| Compound | System | Theory | Remark | In 1s binding energy shift without final-state effects, relative to the In average in the defect-free film [eV] | In 1s binding energy shift without final-state effects, relative to the same atom in the absence of the defect [eV] |
|---|---|---|---|---|---|
| reduced-density amorphous InGaZnO4 (ρ = 5.24 g cm⁻³) | In atom (with a share of the trapped electrons; neighbours O at 2.11, 2.12 and 2.18 Å; nearest metal In at 2.67 Å; 2.66 Å from the defect) at interstitial H (charge -1; as a hydroxyl; nearest metals Ga at 2.6 Å, In at 2.7 Å, In at 2.7 Å, In at 2.9 Å and Zn at 3.0 Å) | r²SCAN | not checked against measurements; a learned potential made the glass; metals trap two of the electrons, and in HSE06 such forms are almost never as stable as charge +1; includes a lasting rearrangement of the glass; without the cell's charged background, about 0.2 eV higher per unit of positive charge; with the core hole its sign may differ | 0.36 | 0.57 |